Computed values

RuCoNiSi$_{6}$ [No. 44] by PBE (remark: doubtful: it includes the strain energy of another functional's geometry) => formation energy from the elements -0.38 eV/atom
TiTaNbC$_{3}$ [No. 6] by SevenNet-l3i5 (machine-learned potential) => formation energy from the elements -0.73 eV/atom
Zr$_{2}$S$_{3}$Se [No. 187] by PBE+D3(BJ) => formation energy from the elements -1.41 eV/atom
Hf$_{3}$Si$_{3}$N$_{8}$ [No. 5] by r2SCAN => formation energy from the elements -1.45 eV/atom
BiTiO$_{3}$ [No. 160] by PBEsol => formation energy from the elements -2.11 eV/atom
Cu1 Mg1 O2 [Cm, no. 8] by r2SCAN (remark: doubtful: it includes the strain energy of another functional's geometry) => formation energy from the elements -1.69 eV/atom
InPbS$_{2}$ [No. 123] by revPBE+D3(BJ) => formation energy from the elements -0.59 eV/atom
Cu$_{3}$In$_{2}$ScO$_{6}$ [No. 12] by r2SCAN (remark: doubtful: it includes the strain energy of another functional's geometry) => formation energy from the elements -1.72 eV/atom
InGa$_{2}$AlSe$_{6}$ [No. 146] by PBEsol => formation energy from the elements -0.52 eV/atom
K2TaVO6 [P4/mmm] by PBEsol => formation energy from the elements -2.46 eV/atom
Zr$_{2}$CoCu [No. 6] by PBEsol => formation energy from the elements -0.26 eV/atom
WMoSe$_{4}$ [No. 187] by rev-vdW-DF2 => formation energy from the elements -0.62 eV/atom